DFT results

Ni2YZn3 in #191, Lu atom occupying an Y lattice site, site fraction 1/6 by LDA (remark: doubtful: it includes the strain energy of another functional's geometry) → substitution energy 0.15 eV
Au2LaMgZn2 (10-10) surface in #164, slab thickness = 11.6 Å by r2SCAN → mean distance to the nearest neighbour 2.724 Å, distance between the film's outermost nuclei 10.41 Å, shortest distance between two atoms 2.517 Å
MgSO4 in I-4, (100) surface, 13.1 Å film by r²SCAN+D3(BJ) → ionization energy 8.53 eV
NTiZr2 in #71, neutral interstitial C atom, relative to the pure elements, supercell of 36 atoms by LDA (remark: doubtful: it includes the strain energy of another functional's geometry) → defect formation energy -2.00 eV
AsGa7InP7 in #8, neutral P-on-Ga antisite (site 3 of 4), relative to the pure elements, supercell of 32 atoms by r²SCAN+D4 → defect formation energy 3.04 eV
Hf2Rh3Zr3 in #71 by HSE06 (remark: doubtful: it includes the strain energy of another functional's geometry) → energy of formation -0.68 eV/atom
Ga8MgNi6 in #148, neutral Mg-on-Ga antisite (6-fold site), cell size N_atoms = 30 by SOGGA → density of states within about 0.4 eV of the Fermi level 0.359 states/eV per atom
AuGa3Sc2 (11-20) surface in #156, slab thickness = 4.3 Å by PBEsol → work function 4.38 eV
BaLaNO (100) surface in #29, slab thickness = 3.7 Å by r2SCAN → calculated band gap 1.03 eV
GaMg2N4Sb in #31, Au atom occupying a Mg lattice site, site fraction 1/8 by PBEsol → net spin moment of the cell 1 μB, largest spin moment on one atom 0.245 μB
Nb6Mo in C2/m by HSE06 → density of states within about 0.2 eV of the Fermi level 1.028 states/eV per atom
MgSiO3 in Cm by PBEsol → mean distance from Si to its 4 nearest neighbours 1.725 Å
InPdRhY in #216, Ir atom occupying a Rh lattice site, site fraction 1/8 by r2SCAN → substitution energy 0.31 eV
VNi in P4/nmm, (001) surface, 10.8 Å film by WC → net moment 0.44 μB/atom
calcium hafnate (11-20) surface in #148, slab thickness = 11.0 Å by SevenNet-0 (machine-learned potential) → surface energy 1.13 J/m2
silicon disulfide, slab model of the (010) surface, roughly 12 angstroms thick by HSE06 → calculated band gap 3.65 eV
AgSrTe3V (100) surface in #11, slab thickness = 7.6 Å by PBEsol+SOC → net moment 0.34 μB/atom
CuPt3RuTa in #160 by PBEsol → energy of formation -0.09 eV/atom
BaCaGaIr (11-20) surface in #160, slab thickness = 8.6 Å by r2SCAN → density of states within about 0.2 eV of the Fermi level 0.606 states/eV per atom
MgSnTe4Tl2 in #121, Al atom occupying a Sn lattice site, site fraction 1/4 by PBEsol → calculated gap between filled and empty levels 0.000 eV
FeCo7Pt8 in C2/m, Ir substituting for Co (site 4 of 4), 1 in 21 by r2SCAN → density of states within about 0.4 eV of the Fermi level 0.735 states/eV per atom, spin polarisation near the Fermi level -51.11 %, net spin moment of the cell 60.52 μB, largest spin moment on one atom 3.382 μB
Cr3Ge in Pm-3n by LDA → density of states within about 0.4 eV of the Fermi level 0.770 states/eV per atom
Al5P2As3 in C2 by r2SCAN (remark: doubtful) → mean electron mass 0.32 m_e
lanthanum yttrium oxide in #191 by SevenNet-0 (machine-learned potential) → volume 20.7 Å³/atom